1. gas-phase reaction VOCl3 → VCl3 + O: a collision-limit estimate on CCSD(T)//PBE0-D3(BJ) (remark: not checked against measurements; the program warned about an electronic state) upper-limit estimate of log10(k$_∞$ / s⁻¹) at T = 200 °C -43.1, upper-limit estimate of log10(k$_∞$ / s⁻¹) at T = 300 °C -32.4, upper-limit estimate of log10(k$_∞$ / s⁻¹) at T = 400 °C -24.9
2. clean tantalum (110) surface, ordered monolayer of the thiol C7H8S (R-SH → RS* + ½ H2, R = benzyl), molecular coverage 3.72 nm⁻², 2 per periodic cell: optB88-vdW on rev-vdW-DF2 geometries (remark: not checked against measurements; a ring has leant over, and binds through its carbons) SAM formation energy per molecule vs the unfunctionalized surface and gas-phase precursor (negative if exothermic) -3.38 eV
3. a-In–Ga–Zn–O with cation ratio In:Ga:Zn = 10:1:1, O atom (bonded to 4 In; 2.96 Å from the defect) at interstitial H (charge +1; as a hydroxyl; nearest metals Zn at 2.5 Å, In at 2.8 Å, In at 2.9 Å, In at 3.0 Å and In at 3.0 Å): LAK on r²SCAN geometries (remark: such values missed their lab check; a learned potential made the glass; the structure isn't a minimum in HSE06; includes a lasting rearrangement of the glass) NQCC C_Q for ¹⁷O -2.41 MHz
4. hydroxyl-covered anatase TiO$_2$(001) with a terminal OH density of 4.7 × 10¹⁴ cm⁻², surface O atom (bonded to 2 Ti; 1.4 Å below the adsorbate-free surface's top heavy atom) beside intact adsorbed butanal, adsorbate coverage of 0.78 per nm²: r²SCAN+rVV10 (remark: the real surface's full reconstruction is left out; at best metastable, as a reacted form is lower; a bond of the surface opens) length of the shortest oxygen–titanium bond 1.71 Å, distance from O to its farthest bonded Ti neighbor 1.96 Å
5. GaAlAs$_2$:S (P-4m2, [S] = 6.8×10²⁰ cm⁻³, 3.12% of As sites), ordered alloy, periodic array of neutral dopants, at the undoped r2SCAN lattice, site symmetry mm2: r2SCAN (remark: not checked against measurements) average S nearest-neighbor distance 2.478 Å, smallest interatomic separation between S and its nearest neighbors (NN) 2.400 Å, longest S nearest-neighbor bond length 2.557 Å, magnitude of the S off-centring from the lattice site 0.03 Å, mean NN distance d$_{NN}$ of the replaced atom (undoped host) 2.457 Å
6. surface Co(CO)$_4$ splitting into Co(CO)$_3$ and CO, all adsorbed, on Al/Co-terminated CoAl(110) precovered with 4.4 H per nm², supercell area of 0.91 nm²: optB88-vdW//rev-vdW-DF2 (remark: the same calculation in rev-vdW-DF2 missed its lab check on clean surfaces' barriers) transition-state energy relative to the gas-phase reactant -3.63 eV
7. the gas-phase ion-pair formation e⁻ + BMe3(thf) → BMe2(thf)⁺ + CH3⁻ + e⁻, thf: tetrahydrofuran: PBE0-D3(BJ)//ωB97X-D3(BJ) (remark: not checked against measurements) thermochemical onset at 0 K 8.04 eV
8. unsupported 5-cation-layer Hf$_{0.5}$Zr$_{0.5}$O$_2$ (211) slab cleaved from the antipolar Pbca phase, Miller indices referred to a 10.0 × 5.2 × 5.1 Å cell, alternating Hf and Zr planes, 3 HF adsorbed per 90 Å² cell on each surface: r²SCAN+rVV10 (remark: not checked against measurements) surface energy (mean of both faces, relative to the crystal and free HF at 0 K) 0.41 J m⁻², energy above the monoclinic bulk (space group P21/c), with HF referenced to the free molecule at 0 K 136.4 meV per cation, energy of the parent bulk crystal relative to the bulk monoclinic (P21/c) phase 21.6 meV per cation, E$_{ads}$ per HF on the clean slab (negative if exothermic) -2.159 eV